DFT results

[DFT (r2SCAN)] NiGa2Se2 (nickel gallium selenide) in R3m: crystallographic density Dx = 5.79 g cm⁻³, energy relative to competing phases = 218 meV per atom, atomisation energy per atom = 3.45 eV/atom, Fermi-level density of states = 0.15 per eV per atom
[DFT (r2SCAN)] Ca5Ga2N4 (calcium gallium nitride) in Cmce: crystallographic density Dx = 3.43 g cm⁻³, energy relative to competing phases = -10 meV per atom, atomisation energy per atom = 4.14 eV/atom, Fermi-level density of states = 0.22 per eV per atom [experiment: Ca5Ga2N4 (phase not stated): density = 3.42 g/cm³ (orthorhombic, X-ray density)]
[DFT-PBEsol] intermetallic Ca3MgCd4Zn2 in P4/mbm: crystallographic density Dx = 5.30 g cm⁻³, Fermi-level density of states = 0.52 per eV per atom
[DFT (r2SCAN)] CsAgF4 (cesium silver fluoride) in I-4m2: crystallographic density Dx = 3.20 g cm⁻³, energy relative to competing phases = 87 meV per atom, atomisation energy per atom = 3.02 eV/atom